{"formula": "UPSe", "sg": "P4/nmm", "case": "+2.4% uniaxial strain along [001]", "xc": "PBEsol", "mean transverse strain [%]": -0.672}